Computed values

With HSE06 on r2SCAN+rVV10 geometries, we obtain for an unsupported 6-cation-layer (100) slab cleaved from ferroelectric o-HfO2 (Pca21) (polar axis along c, 1 HCl adsorbed on each surface per 25 Å² cell) (remark: not checked against measurements; sensitive to the arrangement of H) a magnitude of the difference between its faces' vacuum levels of 0.00 eV and a change in ionisation energy from the bare film (from the bulk band edge, mean of both faces) of 0.46 eV.
Calculations on an unsupported (001) nanosheet comprising 4 cationic layers of m-ZrO2 (P21/c) (H2O adsorbed on both faces, 2 per 27 Å² on each) with r2SCAN+rVV10 (remark: not checked against measurements; sensitive to the arrangement of H) yield a magnitude of the difference between its faces' vacuum levels of 0.00 eV and a change in ionisation energy from the bare film (from the bulk band edge, mean of both faces) of -1.25 eV.
Calculations on a free-standing (101) film of 5 cation layers cut from tetragonal (P42/nmc) Hf0.5Zr0.5O2 (indexed on a 3.6 × 3.6 × 5.2 Å cell, Hf and Zr in alternate planes, with 3 NH3 taken up on each face per 45 Å² cell) with r2SCAN on r2SCAN+rVV10 geometries (remark: not checked against measurements; it may have no barrier to the lower form; some molecules are loosely bound and turn easily; sensitive to the arrangement of H; only metastable) yield a magnitude of the difference between its faces' vacuum levels of 0.37 eV.